[PBE] Hf2Zr3Ga [P-6m2] (remark: doubtful: it includes the strain energy of another functional's geometry): formation energy = -0.09 eV/atom
[LAK] Cd3Ge2MgO6 [P4mm] (remark: doubtful: it includes the strain energy of another functional's geometry): formation energy = -1.14 eV/atom
[PBEsol] LaGeAlTiO6 [F-43m]: formation energy = -2.79 eV/atom
[PBEsol] Ru2NbN3 [P-3m1] (remark: doubtful: it includes the strain energy of another functional's geometry): formation energy = -0.06 eV/atom